DFT results

Crystal, System, Theory, Remark, Result
CNH adsorbed on Al-terminated RuAl(100), -, r²SCAN+rVV10//rev-vdW-DF2, the same calculation in rev-vdW-DF2 missed its lab check, "ΔEf (vs. CH4(g), NH3(g), H2(g)) 2.48 eV"
CCHC(C)CHC adsorbed on Ru(10-11), -, rev-vdW-DF2, this method missed its lab check, formation energy relative to CH4(g) and H2(g) 5.16 eV
interstitial F in amorphous Ga-Zn oxide (Ga:Zn = 2:1), "at a site where it rests at charge -1 as a fluoride ion, with F bonded to Ga at 1.87 Å, Fermi level at the conduction band minimum, against ½F2", HISS, a learned potential made the glass; not checked against measurements; one site in one model, formation energy at charge -1 -4.27 eV
MoO2(CH3C(O)CHC(CH2)O)(acac) adsorbed on Mo(111), acac: acetylacetonate, r²SCAN+rVV10//rev-vdW-DF2, the same calculation in rev-vdW-DF2 missed its lab check, "formation energy referenced to solid Mo and gas-phase CH4, H2O and H2 3.28 eV"
"CH2C/NiSi(010) (Ni/Si-terminated, axis convention b < a < c)", -, RPBE//rev-vdW-DF2, the same calculation in rev-vdW-DF2 missed its lab check, formation energy relative to CH4(g) and H2(g) 2.38 eV
Rh(211) with adsorbed Rh(CH3)(PF3)2, -, optB88-vdW//rev-vdW-DF2, "the same calculation in rev-vdW-DF2 missed its lab check; some starts fell apart, so it may be short-lived", formation energy w.r.t. Rh(s) + CH4(g) + HF(g) + PH3(g) + H2(g) -5.38 eV
CHCHCC adsorbed on the Co/Si termination of CoSi2(110), -, rev-vdW-DF2, this method missed its lab check, formation energy relative to CH4(g) and H2(g) 5.44 eV
interstitial oxygen in amorphous InGaZnO4 quenched at 270 K/ps, "at a site where it rests at charge 0 as a peroxide ion, with O bonded to Zn at 1.91 Å, Zn at 1.98 Å, and O bonded to Ga at 1.91 Å, Zn at 2.16 Å, Fermi level at the conduction band minimum, against ½O2", DD-PBE0, "a learned potential made the glass; not checked against measurements, and a related check on crystals missed; a single hole may be bound too weakly; one site in one model", formation energy at charge -1 -0.48 eV
CH2CH adsorbed on Ir(111), -, rev-vdW-DF2, "this method missed its lab check; some starts fell apart, so it may be short-lived", formation energy relative to CH4(g) and H2(g) 1.30 eV
Al2O3/GaN(0001) interface with a nearby nitrogen vacancy, "6.2 Å into the GaN from interface 2, the N face, (000-1), of GaN against Al2O3, at a site bonded to 4 Ga, Fermi level at the VBM of GaN, against N2 molecules", HISS, one site in one model; not checked against measurements, formation energy of the defect with charge q = +3 -0.43 eV; formation energy of the defect with charge q = +2 0.38 eV; formation energy of the defect with charge q = +1 1.14 eV; formation energy of the defect with charge q = 0 4.67 eV; formation energy of the defect with charge q = -1 8.27 eV
interstitial O in a non-crystalline In-Ga-Zn mixed oxide (In:Ga:Zn = 2:1:2 by moles of metal), "at a site where it rests at charge 0 as a peroxide ion, with O bonded to Zn at 1.99 Å, Zn at 2.05 Å, and O bonded to Ga at 2.10 Å, In at 2.24 Å, Zn at 2.25 Å, Fermi level at the conduction band minimum, against ½O2", HISS, "a learned potential made the glass; not checked against measurements, and a related check on crystals missed; one site in one model", formation energy at charge 0 0.78 eV; formation energy at charge -2 -1.31 eV
cyclo[CH(SiI2)CHCHCHCH] adsorbed on Ru/Si-terminated CsCl-type RuSi(110), -, RPBE//rev-vdW-DF2, the same calculation in rev-vdW-DF2 missed its lab check, formation energy w.r.t. HI(g) + SiH4(g) + CH4(g) + H2(g) 4.79 eV